Computed values

| formula | symmetry | system | theory | remark | result |
|---|---|---|---|---|---|
| Ga3BN3P | P3m1 | (11-20) surface, 6.4 Å film | DFT (PBEsol) | - | valence band maximum below the vacuum level 5.3 eV |
| monoclinic InCu$_2$Se$_2$S | Cc | (010) slab, slab thickness = 17.6 Å | PET-OMat-S (machine-learned potential) | - | surface energy γ 0.4 J m-2 |
| monoclinic Sc$_5$GeS$_5$ | C2/m | (010) slab, slab thickness = 7.8 Å | DFT (PBEsol) | - | calculated band gap 0.0 eV |
| monoclinic titanium orthosilicate | P2$_1$/c | (001) slab, slab thickness = 9.5 Å | HISS | doubtful: it includes the strain energy of another functional's geometry | surface energy γ 1.3 J m-2 |
| monoclinic SrYCuSe$_3$ (strontium yttrium copper selenide) | P2$_1$/m | (001) slab, slab thickness = 8.7 Å | mTASK | - | EA 1.9 eV |
| tetragonal intermetallic TaPd$_8$ | I4/mmm | (100) slab, slab thickness = 12.4 Å | EAM (force field) | - | surface energy γ 1.6 J m-2 |
| monoclinic ThZr$_2$O$_6$ (thorium zirconium oxide) | C2/m | - | r2SCAN meta-GGA | - | mean separation ⟨d⟩ between zirconium and its 6 closest neighbors 2.105 Å |
| cubic intermetallic TiMnFeCo | F$\bar{4}$3m | (110) slab, slab thickness = 6.1 Å | r2SCAN meta-GGA | doubtful | surface energy γ 2.2 J m-2 |
| tetragonal intermetallic Nb$_2$Mo | I4/mmm | - | DFT (PBEsol) | - | softest optical mode frequency at q = 0 (negative if unstable) 189.3 cm⁻¹ |
| monoclinic ScTi$_5$N$_6$ (scandium titanium nitride) | C2/m | $\mathrm{S_{N}}$ (site 2 of 2), 1/24 substitution | DFT-LDA | doubtful: it includes the strain energy of another functional's geometry | ΔE$_{sub}$ 3.1 eV |
| tau-MnAl | P4/mmm | Au substituting for Mn, 1 in 16 | r2SCAN meta-GGA | - | mean density of states in a window of roughly ±0.4 eV centred on E$_F$ 0.518 states/eV per atom; electron spin polarization in an energy window around E$_F$ -34.41 %; maximum local spin moment 3.016 Bohr magnetons |
| cubic intermetallic BaRuIn$_3$ | Pm$\bar{3}$m | - | r2SCAN meta-GGA | - | unit cell dimension a 5.185 Å |
| BaPb3 | R-3m | (0001) surface, 14.3 Å film | HSE12s | doubtful | mean density of states in a window of roughly ±0.2 eV centred on E$_F$ 0.448 states/eV per atom |
| W2Ru3Ir3 | Pm | Ag substituting for Ir (site 3 of 3), 1 in 12 | DFT (PBEsol) | - | ΔE$_{sub}$ 2.2 eV |
| trigonal Pb$_2$CdSe$_3$ (lead cadmium selenide) | P$\bar{3}$m1 | (10$\bar{1}$0) slab, slab thickness = 7.3 Å | HSE12 | - | valence band maximum below the vacuum level 5.3 eV |
| tetragonal Na$_2$PdH$_4$ (sodium palladium hydride) | I4/mmm | (100) slab, slab thickness = 13.1 Å | r2SCAN meta-GGA | - | calculated band gap 2.5 eV |
| hexagonal Cu$_3$Ca$_3$As$_2$Sb | P$\bar{6}$2m | - | DFT (PBEsol) | - | cell volume per atom 19 Å^3/atom |
| rhombohedral BaHfP$_2$ (barium hafnium phosphide) | R$\bar{3}$m | (11$\bar{2}$0) slab, slab thickness = 9.7 Å | DFT (PBEsol) | - | calculated band gap 0.0 eV |
| monoclinic ZrTiNbN$_3$ (zirconium titanium niobium nitride) | C2/c | neutral $\mathrm{Zr_{Nb}}$, supercell of 36 atoms | DFT (PBEsol) | - | mean density of states in a window of roughly ±0.4 eV centred on E$_F$ 0.401 states/eV per atom |
| monoclinic intermetallic Y$_3$Sc$_7$ | C2/m | (010) slab, slab thickness = 4.7 Å | r2SCAN meta-GGA | - | surface energy γ 1.1 J m-2 |
| tetragonal intermetallic NbFeNiGa | I$\bar{4}$m2 | (100) slab, slab thickness = 7.7 Å | DFT (PBEsol) | - | mean density of states in a window of roughly ±0.2 eV centred on E$_F$ 0.966 states/eV per atom |
| monoclinic Pb$_3$S$_2$Se | P2$_1$/m | (010) slab, slab thickness = 9.0 Å | r2SCAN meta-GGA | - | height difference between the highest and lowest nuclei in the film 6.010 Å |
| TiTa2Sb | P42/mmc | Mg substituting for Ti, 1 in 8 | r2SCAN meta-GGA | - | unit cell dimension a 5.293 Å; c 5.212 Å; ⟨d$_{NN}$⟩ (dopant site, 2-fold coordination) 2.700 Å; lattice volume change on a per-atom basis 0.566 % |
| hexagonal intermetallic Co$_{13}$Pt$_3$ | P$\bar{6}$m2 | $\mathrm{Ga_{Pt}}$ (site 1 of 2), 1/9 substitution | DFT (PBEsol) | - | unit cell dimension a 5.067 Å; c 8.168 Å; ⟨d$_{NN}$⟩ (dopant site, 12-fold coordination) 2.545 Å; lattice volume change on a per-atom basis -0.520 % |
| tetragonal intermetallic MgScHf | P4/nmm | (100) slab, slab thickness = 6.3 Å | HSE06 hybrid DFT | doubtful | mean density of states in a window of roughly ±0.2 eV centred on E$_F$ 0.893 states/eV per atom |
| orthorhombic Ag$_2$CaTeSe$_4$ | Imma | (110) slab, slab thickness = 14.1 Å | r2SCAN+rVV10 | - | mean density of states in a window of roughly ±0.2 eV centred on E$_F$ 0.150 states/eV per atom |
| tetragonal Cd$_7$Se$_5$Te$_2$ | I$\bar{4}$m2 | neutral $\mathrm{V_{Se}}$ (site 3 of 3), vs. pure elements, 28 atoms/cell | HSE06 hybrid DFT | - | energy of formation 2.7 eV |
| zinc silicate-II | - | $\mathrm{Pt_{Si}}$, 1/4 substitution | HSE06 hybrid DFT | doubtful: it includes the strain energy of another functional's geometry | ΔE$_{sub}$ 11.3 eV |
| rhombohedral Sr$_2$ScBiO$_6$ (strontium scandium bismuth oxide) | R$\bar{3}$ | (11$\bar{2}$0) slab, slab thickness = 8.7 Å | HSEsol | - | calculated band gap 2.7 eV |
| monoclinic Cd$_4$MgS$_3$Se$_2$ | Cm | - | TM | - | calculated largest energy gap near the Fermi level 1.298 eV; calculated energy gap between occupied and unoccupied states 1.298 eV |
| monoclinic Hf$_4$S$_2$Se$_5$Te | Pm | $\mathrm{Sb_{Se}}$ (site 4 of 5), 1/20 substitution | BEEF-vdW | doubtful: it includes the strain energy of another functional's geometry | ΔE$_{sub}$ 2.7 eV |
| NiAs-type CoSb | P63/mmc | (11-20) surface, 5.7 Å film | SevenNet-0 (machine-learned potential) | - | surface energy γ 1.2 J m-2 |